| crystal | space group | system | functional | remark | result |
|---|---|---|---|---|---|
| SbTeCl | P3m1 | - | PBEsol+D3(BJ) | - | orientationally averaged effective hole mass (harmonic average) 0.667 m_0 |
| CsNa2H2F | Immm | (010) facet, 4.6 Å film | DFT-r2SCAN | - | ionization energy 4.37 eV |
| PdNiCuIn2 | P3m1 | neutral Ni vacancy, 30-atom cell, from the pure elements | DFT-HSE06 | doubtful: it includes the strain energy of another functional's geometry | defect formation enthalpy ΔHf 0.08 eV |
| Ta2MoAlN2 | P4/nmm | neutral antisite molybdenum on the tantalum sublattice (site 1 of 2), 48-atom cell, from the pure elements | r2SCAN+D3(BJ)-ATM+SOC | doubtful: it includes the strain energy of another functional's geometry | defect formation enthalpy ΔHf 1.67 eV |
| Pd7CuAu | Cm | - | AM05 | - | mean density of states in a window of roughly ±0.4 eV centred on EF 1.358 states/eV per atom |
| Ag4CuAl3 | P2/m | (110) facet, 12.3 Å film | N12 | - | workfunction 4.25 eV |
| Ge7S3Se4 | Cm | neutral sulfur vacancy (site 1 of 3), 42-atom cell | DFT-HSE06 | - | theoretical largest Eg near the Fermi energy 0.298 eV; theoretical energy gap between occupied and unoccupied states 0.298 eV |
| CaH4SeO6 | C2/c | neutral oxygen vacancy (next to 2 H), 24-atom cell, from the pure elements | LAK | doubtful: it includes the strain energy of another functional's geometry | defect formation enthalpy ΔHf 3.65 eV |
| LaBrI2 | - | selenium dopant on a bromine site in a sheet, 1 in 8 | DFT-HSE06 | - | CBM depth below vacuum 5.25 eV |
| CaRu2C2 | I4/mmm | (100) facet, 3.8 Å film | PBEsol+DMFT | - | max. long-lived d moment (PM state) 0.070 μ_B; instantaneous d-shell moment (maximum over sites) 1.470 μ_B; quasiparticle mass enhancement factor m*/mb 1.083 |
| Mn2Ag2AlS6 | - | (010) film, about 10 Å thick (on the ordered crystal's own axes), with Se for the outermost S | DFT-HSE06 | doubtful: the cells may be in different spin or electronic states, so their differences needn't come from the stated change | CBM depth below vacuum 5.61 eV |
| BaZn2Al5 | Immm | - | r2SCAN+SOC | doubtful: it includes the strain energy of another functional's geometry | formation energy per atom -0.18 eV atom⁻¹ |